Crystal & Symmetry & System & experiment & Method & Remark & Result \\
\hline
lead oxide PbO & P6$_3$mc & - & PbO (phase not stated): density 9.53 g/cm³ & r2SCAN+rVV10 & - & mass density 8.784 g/cc; mean NN distance 2.344 Å; cell length a 4.201 Å; unit-cell parameter c 5.523 Å; minimum Pb–neighbor distance d$_{min}$ 2.344 Å \\
RuPd3Ir2Si3 & Ima2 & - & - & DFT-r2SCAN & - & density of states within about 0.4 eV of the Fermi energy 0.633 states/eV per atom; E − E(Amm2 ordering) 2.446 meV per atom \\
KInO2 & R-3m & on the lattice of KPrO2 & - & DFT-HSE06 & - & computed E$_{gap}$ 2.56 eV \\
cubic perovskite BaVO$_3$ & - & - & - & WC & doubtful & net magnetic moment μ 0.00 μ_B/atom \\
silver lutetium sulfide AgLuS$_2$ & R-3m & - & - & rMS-RPBEl & doubtful: it includes the strain energy of another functional's geometry & formation energy from the elements -1.17 eV/atom \\
magnesium beryllium selenide MgBe$_3$Se$_4$ & P-43m & - & - & HSE06+BSE & - & refractive index at 589 nm including excitonic effects 2.582 \\
Ca$_2$N$_2$Br & C2/c & - & - & DFT-HSE06 & - & computed E$_{gap}$ 0.00 eV \\
AgBiSiSe$_4$ & C2 & C2-type ordering & - & WC & doubtful: the cells may differ in a second way, such as a distortion that only some of them made, so their differences needn't come from the stated change & computed E$_{gap}$ 1.09 eV \\